Computed values

We ran r2SCAN+rVV10 on C₆H₁₀NNaO₉S (P1̄, No. 2) and found that its EFG tensor eigenvalue Vzz for Na is 0.53 ×10²¹ V/m², its EFG asymmetry (Na) is 0.81, its absolute value of eQV_zz/h at the sodium nucleus is 1.33 MHz, its highest-frequency Na NQR line is 0.735 MHz, its EFG tensor eigenvalue Vzz for N is -2.17 ×10²¹ V/m² and its EFG asymmetry (N) is 0.36.

We ran r2SCAN meta-GGA on Cu3NiS4 (I-42m) and found that its EFG tensor eigenvalue Vzz for Ni is -0.09 ×10²¹ V/m², its EFG asymmetry (Ni) is 0.85, its absolute value of eQV_zz/h at the nickel nucleus is 0.336 MHz, its highest-frequency Ni NQR line is 0.187 MHz, its EFG tensor eigenvalue Vzz for S is 2.22 ×10²¹ V/m² and its EFG asymmetry (S) is 0.15.

When VNpLiO₆ (P1̄, No. 2) is calculated with r2SCAN+U, the EFG tensor eigenvalue Vzz for Li is -0.07 ×10²¹ V/m², the EFG asymmetry (Li) is 0.30, the absolute value of eQV_zz/h at the lithium nucleus is 0.068 MHz, the highest-frequency Li NQR line is 0.034 MHz, the EFG tensor eigenvalue Vzz for V is 1.38 ×10²¹ V/m² and the EFG asymmetry (V) is 0.25.

We ran r2SCAN meta-GGA on K2SbF5 (P21/c) and found that its EFG tensor eigenvalue Vzz for Sb is -29.9 ×10²¹ V/m², its EFG asymmetry (Sb) is 0.11, its absolute value of eQV_zz/h at the antimony nucleus is 393 MHz and its highest-frequency Sb NQR line is 117 MHz.

We ran r2SCAN meta-GGA on AgGeS₂ (Pmn2₁, No. 31) and found that its EFG tensor eigenvalue Vzz for Ag is -6.23 ×10²¹ V/m², its EFG asymmetry (Ag) is 0.58, its EFG tensor eigenvalue Vzz for Ge is -12.3 ×10²¹ V/m², its EFG asymmetry (Ge) is 0.20, its absolute value of eQV_zz/h at the germanium nucleus is 58.3 MHz and its highest-frequency Ge NQR line is 9.69 MHz.

We ran r2SCAN+rVV10 on CmBr₂ (P6₃/mmc, No. 194) and found that its EFG tensor eigenvalue Vzz for Br is 2.70 ×10²¹ V/m², its EFG asymmetry (Br) is 0.00, its absolute value of eQV_zz/h at the bromine nucleus is 20.1 MHz and its highest-frequency Br NQR line is 10.1 MHz.

We ran r2SCAN meta-GGA on W₂BiLiO₈ (P2/c, No. 13) and found that its EFG tensor eigenvalue Vzz for Li is 0.125 ×10²¹ V/m², its EFG asymmetry (Li) is 0.79, its absolute value of eQV_zz/h at the lithium nucleus is 0.121 MHz, its highest-frequency Li NQR line is 0.067 MHz, its EFG tensor eigenvalue Vzz for Bi is -12.8 ×10²¹ V/m² and its EFG asymmetry (Bi) is 0.85.

When Ni3OF5 (Amm2) is calculated with r2SCAN+U, the EFG tensor eigenvalue Vzz for O is 16.6 ×10²¹ V/m², the EFG asymmetry (O) is 0.13, the absolute value of eQV_zz/h at the oxygen nucleus is 10.3 MHz and the highest-frequency O NQR line is 3.08 MHz.

We ran r2SCAN meta-GGA on ZnIr₃Sc₄ (I4/mmm, No. 139) and found that its EFG tensor eigenvalue Vzz for Sc is 1.40 ×10²¹ V/m², its EFG asymmetry (Sc) is 0.41, its absolute value of eQV_zz/h at the scandium nucleus is 7.44 MHz, its highest-frequency Sc NQR line is 1.57 MHz, its EFG tensor eigenvalue Vzz for Zn is 1.89 ×10²¹ V/m² and its EFG asymmetry (Zn) is 0.00.

We ran r2SCAN meta-GGA on Zn₃CoSc₄ (P4/mmm, No. 123) and found that its EFG tensor eigenvalue Vzz for Co is 0.41 ×10²¹ V/m², its EFG asymmetry (Co) is 0.00, its absolute value of eQV_zz/h at the cobalt nucleus is 4.20 MHz and its highest-frequency Co NQR line is 0.901 MHz.

When VNaCs₂Se₄ (P2₁/m, No. 11) is calculated with r2SCAN+rVV10, the EFG tensor eigenvalue Vzz for Na is 0.63 ×10²¹ V/m², the EFG asymmetry (Na) is 0.39, the absolute value of eQV_zz/h at the sodium nucleus is 1.57 MHz, the highest-frequency Na NQR line is 0.807 MHz, the EFG tensor eigenvalue Vzz for V is -0.68 ×10²¹ V/m² and the EFG asymmetry (V) is 0.79.

We ran r2SCAN+rVV10 on ordered BaRhSn₀.₅Si₀.₅ (P4mm, No. 99) and found that its EFG tensor eigenvalue Vzz for Rh is -0.77 ×10²¹ V/m², its EFG asymmetry (Rh) is 0.73, its EFG tensor eigenvalue Vzz for Sn is -5.24 ×10²¹ V/m², its EFG asymmetry (Sn) is 0.00, its EFG tensor eigenvalue Vzz for Si is 1.50 ×10²¹ V/m² and its EFG asymmetry (Si) is 0.00.